Simulation summary

Crystal & Symmetry & System & Method & Result \\
\hline
Li3Cl2I & I4/mmm & (100) surface, 3.9 Å film & DFT-HSE06 & electron affinity 1.70 eV \\
BP & P6_3/mmc & two-dimensional crystal, 5 layers & DFT (LDA) & work function 5.55 eV \\
Sn2GeSe6 & C2/m & - & MACE-MPA-0+D3(BJ) (machine-learned potential) & bulk modulus 26 GPa \\
Bi2TiWO8 & C2 & N substituting for O (site 4 of 4), 6.25% N & DFT-PBE & calculated widest gap near the Fermi level 1.206 eV; calculated gap between filled and empty levels 0.844 eV \\